the sublimation 1/2 Ca2(C9H21N2O)2(hmds)2(s) → CaC15H39N3OSi2(g) (C9H21N2O has SMILES CCC([O-])(CN(C)C)CN(C)C), molecular crystal, space group Pbca, 4 formula units per primitive cell, hypothetical packing copied from the Sr analogue / rev-vdW-DF2 (remark: this method missed its lab check on differences between like compounds; this functional's sublimation energies depend on the pseudopotentials) / static sublimation energy without vibrational contributions: 210.5 kJ/mol / sublimation enthalpy at 298 K from the static energy with a −2RT correction: 205.5 kJ/mol
hydroxyl-covered wurtzite-type ZnO(0001) bearing 5.6 bridge-bonded OH groups per square nanometer, O atom (in HOZn; bonded to H and Zn, and to Zn of the surface) of the adsorbed product of the step O-ZnEt* + OH → O-Zn(OH)* + Et (earlier: ZnEt2 binds at O-H and loses Et as C2H6), coverage 0.92 × 10¹⁴ cm⁻² / PBEsol ΔSCF on r2SCAN+rVV10 geometries (remark: not checked against measurements; the slab has an unscreened polarization field; the product may have lower forms) / shift in O 1s core ionisation energy relative to oxygen attached to 2 H in H2O gas: -5.09 eV
a single Ge adatom on Ag(111) / transition-state theory on r2SCAN+rVV10 (remark: this method missed its lab check on barriers; only a scale, as the barrier is under 3 kT) / site-to-site jump frequency per path along the easiest direction at 100 °C: 1.7e+11 s⁻¹ / site-to-site jump frequency per path along the easiest direction at 250 °C: 3.4e+11 s⁻¹ / site-to-site jump frequency per path along the easiest direction at 400 °C: 5e+11 s⁻¹
gaseous WCl5(NHMe), name: pentachloro(methylamido)tungsten / binary-encounter-Bethe (BEB) theory on G0W0 levels//ωB97X-D3(BJ) (remark: not checked against measurements) / total electron-impact ionization cross section at 100 eV: 26.9 Å² / total electron-impact ionization cross section at 200 eV: 20.8 Å² / total electron-impact ionization cross section at 500 eV: 12.0 Å² / total electron-impact ionization cross section at 1000 eV: 7.21 Å²
(101) surface of α-cristobalite SiO2 with 4.9 Q³ silanols/nm², band of the O-H stretch of hydrogen-bonded OH2 bonded to La (one mode per cell) at the reacting site after the step La-O-H* + Hf(NMe2)4 → La-O-Hf(NMe2)3* + HNMe2 (earlier: LaCp3 binds at O-H and loses Cp as CpH, then H2O replaces the grafted group's Cp with OH, releasing CpH (twice)), 1.6 nm² supercell / rev-vdW-DF2 (remark: such values missed their lab check in r2SCAN+rVV10; other bonds also changed, which the equation doesn't show; the product may have lower forms) / ω_harm: 3068 cm^-1
amorphous mixed oxide of indium, gallium and zinc in the atomic proportions 2:3:1, O atom (bonded to 3 Ga; to 2 Ga and 1 Zn without the defect; 3.79 Å from the defect) at an O vacancy holding two H (charge 0; as two H on metals; the missing O was bonded to 1 In and 2 Ga; nearest metals In at 1.9 Å, Ga at 2.0 Å, Ga at 2.5 Å, Ga at 3.2 Å and Ga at 3.6 Å) / r2SCAN (remark: such values missed their lab check; a learned potential made the glass; includes a lasting rearrangement of the glass; the sign means little, as η is near 1) / oxygen-17 quadrupolar coupling C_Q: -3.78 MHz / electric-field-gradient (EFG) asymmetry η: 0.97
single Al adatom on a freestanding 1T-SnS2 monolayer / dielectric-dependent range-separated hybrid r2SCAN (remark: depends on the cell's size; the adatom has sunk in, nearly as a split interstitial; the same atoms are lower as another defect; such values missed their lab check) / (0/-1) charge transition level above the VBM: 3.00 eV / (0/-1) charge transition level below the CBM: 0.58 eV / absolute (0/-1) transition level (vacuum level = 0): -5.02 eV
aqueous etch step in which acetic acid breaks the Sn-O bond of the SnO2 model cluster Sn(OH)3-OSn(OH)3, with 3 extra explicit water molecules and 1 M etchant, route where the new group first attaches to the metal / r2SCAN-D4/SMD//B3LYP-D4 (remark: this method missed its lab check; includes the metal's uptake of water; the metal may hold too few waters; forms with a further bridge, which can be much lower, were left out) / ΔG(separated reactants → reactant complex) at 25 °C: -93.7 kJ/mol / Gibbs energy of activation Δ‡G for TS1 measured from the isolated reactants (formation of the Sn-O bond, 25 °C): -77.1 kJ/mol / Gibbs free energy change from the separated reactants to the bond-intact intermediate bearing a new non-water ligand on the metal center at 25 °C: -121.2 kJ/mol / ΔG_TS2 (Sn-O breaking + H transfer, T = 25 °C, relative to the free reactants): -75.6 kJ/mol / G_rel of the product complex (25 °C, reference: infinitely separated reactants): -109.1 kJ/mol
silicon carbodiimide nitride (Si2CN4) (Aea2, No. 41), interstitial Cl atom / r2SCAN (remark: the spin is unsure; a lower state may be missing; this charge state isn't settled) / m_loc(Cl), q = 0, PAW-sphere projection: 0.48 Bohr magnetons
the reaction Al(CH3)2(Cp)* → Al(CH3)(Cp)* + CH3* on Al-terminated NiAl(100) / RPBE//rev-vdW-DF2 (remark: an adsorbate's ring lies on the surface, and has nearly left its metal) / reaction barrier measured from the adsorbed reactant: 0.50 eV
a-InGaZnO4 with 6.9 surface OH sites per nm², band of the bend of OH bonded to Sn (one mode per cell) at the reacting site after the step O-SnMe3* + H2O → O-SnMe2(OH)* + CH4 (earlier: SnMe4 binds at O-H and loses Me as CH4), 1.2 nm² supercell / rev-vdW-DF2 (remark: not checked against measurements; one small patch, and a learned potential made the glass; the product may have lower forms) / I_IR per cell (E ⊥ surface): 1.2 km/mol
hexagonal gallium(III) nitride, O-vacancy pair (O_N–V_N), charge +1, spin 1/2, about Cs symmetry, nucleus: Ga with 3 N at 1.94 to 1.98 Å, 2.91 Å from the atom with the most spin / HSE06 / e²qQ/h for ⁶⁹Ga: 33.6 MHz / EFG asymmetry (V_xx − V_yy)/V_zz: 0.23 / spin density integrated over the atom's Voronoi cell: 0.053 electrons / spin-up minus spin-down s occupation in the atom's PAW sphere: 0.002 electrons / p-projected spin magnetization within the atom's PAW sphere: 0.007 electrons / d-projected spin magnetization within the atom's PAW sphere: 0.010 electrons
CsCl-type IrAl, Σ3 (112)[1-10] symmetric tilt GB, elongated normal to the grain boundary at 0 K with transverse dimensions constrained, 40-site bicrystal of least width 4.2 Å, boundaries separated by 12 Å, 450 eV plane-wave cutoff, strain based on the clean bicrystal's length, positive values tensile / PBEsol / normal stress σ_n (ε = 0%): 0.1 GPa / normal stress σ_n (ε = 3%): 10.8 GPa / normal stress σ_n (ε = 6%): 18.6 GPa / normal stress σ_n (ε = 9%): 24.3 GPa / normal stress σ_n (ε = 12%): 28.4 GPa / normal stress σ_n (ε = 13.5%): 29.9 GPa
a-InGaO (In:Ga = 1:2), In atom (bonded to 6 O; to 5 O without the defect; 3.65 Å from the defect) at an O vacancy holding one H (charge +1; as H on metal; the missing O was bonded to 1 In and 2 Ga; nearest metals Ga at 1.7 Å, In at 2.2 Å, Ga at 2.4 Å, In at 3.2 Å and Ga at 3.6 Å) / LAK on r2SCAN geometries (remark: such values missed their lab check, which had only other elements; a learned potential made the glass) / ¹¹⁵In quadrupolar coupling constant C_Q: 239 MHz
amorphous Ga-Zn oxide (Ga:Zn = 1:1), O atom (bonded to 2 Ga and 1 Zn at 1.85 to 1.95 Å) (the lower in coupling of 2 such), defect-free, quenched sample 8 / HSE06 on r2SCAN geometries (remark: such values missed their lab check; a learned potential made the glass) / oxygen-17 quadrupolar coupling C_Q: 5.10 MHz
zincblende SiGe, Cu on the Si site, an ordered alloy, charge -3, atom: Cu with 4 Ge at 2.29 Å, part of the defect / r2SCAN ΔSCF (remark: such values missed their lab check, which had only other elements; one k-point can split like atoms by about 0.3 eV) / Cu 2p binding energy minus that of interstitial copper in charge state +1: -2.33 eV / initial-state term of ΔE_B(Cu 2p) (reference: interstitial Cu, defect charge +1): -1.77 eV / final-state relaxation contribution to the Cu 2p BE shift (reference: Cu interstitial at charge +1): -0.56 eV
amorphous HfO2 surface with OH at an areal density of 6.7 nm⁻², Hf atom (in C4H12HfN2; bonded to 2 N, and to 4 O of the surface) of the adsorbed product of the step O-H* + O-Hf(NMe2)3* → (O)2Hf(NMe2)2* + HNMe2 (earlier: Hf(NMe2)4 binds at O-H and loses NMe2 as HNMe2), coverage 0.84 × 10¹⁴ cm⁻² / HSE06 ΔSCF on r2SCAN+rVV10 geometries (remark: its lab check passed, but had no case like this; one small patch, and a learned potential made the glass; its calibration, in a metal, may not carry over; the product may have lower forms; less sure for a transition metal in a compound) / Hf 4f7/2 binding energy (referenced to the vacuum level of the adsorbate-free surface, calibrated to one measured line): 20.23 eV
MFM capacitor at 0 V (ferroelectric: tetragonal P4mm KNbO3 (001), both electrodes: Ir (001)), 16 cation planes, NbO2/KO terminated (bottom/top), fcc Ir electrodes strained to the film, abrupt monodomain model, P pointing toward the top interface, planes counted from the interface P points away from / r2SCAN+rVV10 (remark: not checked against measurements) / out-of-plane polar cation–anion displacement δ_z in cation plane 1: 0.02 Å / out-of-plane polar cation–anion displacement δ_z in cation plane 2: 0.14 Å / out-of-plane polar cation–anion displacement δ_z in cation plane 3: 0.14 Å / out-of-plane polar cation–anion displacement δ_z in cation plane 4: 0.10 Å / out-of-plane polar cation–anion displacement δ_z in cation plane 5: 0.15 Å / out-of-plane polar cation–anion displacement δ_z in cation plane 6: 0.09 Å
isolated Os adatom on a 1T-PtSe2 monolayer / rev-vdW-DF2 (remark: the same calculation in r2SCAN+rVV10 missed its lab check on metal adatoms; the adatom is metastable, as it's lower once it enters or rearranges the surface; functionals disagree on its spin) / ΔE_ads from the free atom (negative = exothermic): -3.768 eV
shorted capacitor of polar (Pca21) Hf0.5Zr0.5O2 (001) on Ti-ended TiN(111) and under Au(111), 8 cation planes thick, ordered alloy, rock-salt TiN and fcc Au strained to fit the film, abrupt single-domain model, polarization counted from cubic fluorite, polarized toward the top interface / LDA on r2SCAN+rVV10 geometries (remark: the same calculation in HSE06 missed its lab check; an electrode reconstructed) / electron barrier height for polarization directed away from the interface: 1.03 eV / E_C − E_F at the interface that the polarisation points towards: 3.06 eV / hole Schottky barrier height with polarization pointing away from the interface: 3.05 eV / p-type SBH (polarization into the interface): 1.03 eV
diamond (111) face with all top-layer carbon atoms singly terminated by hydrogen, band of the C-H stretch of CH bonded to three C (5 modes per cell) at the reacting site before the step C-H* + Hf(NMe2)4 → C-Hf(NMe2)3* + HNMe2, 0.9 nm² supercell / r2SCAN+rVV10 (remark: not checked against measurements) / I_IR per cell (E ⊥ surface): 73 km/mol
a-InZnO (In:Zn = 1:1), O atom (bonded to 2 In and 2 Zn; 3.39 Å from the defect) at an O vacancy with one H 3.6 Å away (charge -1; as H on metal; the missing O was bonded to 1 In and 3 Zn; the metals nearest to the vacant site are In at 2.0 Å, Zn at 2.1 Å, In at 2.4 Å, In at 2.6 Å and Zn at 3.1 Å) / r2SCAN (remark: not checked against measurements; a learned potential made the glass; it may ionize in a larger cell; metals trap two of the electrons, and in HSE06 such forms are almost never as stable as charge +1; without the cell's charged background, about 0.2 eV higher per unit of positive charge; with the core hole its sign may differ) / initial-state contribution to the O 1s binding energy shift from the average over O atoms in the defect-free film: 0.31 eV / ΔE_B(O 1s, initial state) with respect to the same site in the defect-free cell: -0.11 eV
Al(CH3)2Cl2(a) → Al(CH3)Cl2(a) + CH3(a), RuAl(110), Al/Ru termination / harmonic transition-state theory on r2SCAN+rVV10//rev-vdW-DF2 (remark: the same calculation in rev-vdW-DF2 missed its lab check on barriers; a bond is so stretched that an adsorbate may be little more than its pieces; the slab's lower magnetic state isn't used; further bonds break past the saddle) / base-10 logarithm of the forward reaction rate constant in s⁻¹ at 200 °C: 12.0 / base-10 logarithm of the forward reaction rate constant in s⁻¹ at 300 °C: 12.1 / base-10 logarithm of the forward reaction rate constant in s⁻¹ at 400 °C: 12.1
titanium disilicide (TiSi2) (Cmcm, No. 63), I_i diffusion, in its stable configuration I displaces Si and occupies its site, along [001], where diffusion is fastest / r2SCAN+rVV10 + harmonic transition-state theory on rescaled r2SCAN geometries and vibrations (remark: not checked against measurements; the lowest interstitial has a host atom off its site, which may take a high barrier to reach; the small cell strains the interstitial, raising its energy; the small cell strains the saddle, raising its energy; a lower path may have been missed; most of the impurity would be trapped at vacancies, so a measured diffusivity would be lower; reaching this path from the most stable site may cost more) / common logarithm of the diffusion constant in m² s⁻¹ at 100 °C: -39.1 / common logarithm of the diffusion constant in m² s⁻¹ at 400 °C: -24.8 / common logarithm of the diffusion constant in m² s⁻¹ at 800 °C: -18.1 / apparent activation energy of the diffusion coefficient at 400 °C: 2.39 eV / log₁₀ of the diffusivity prefactor in m²/s at 400 °C: -6.9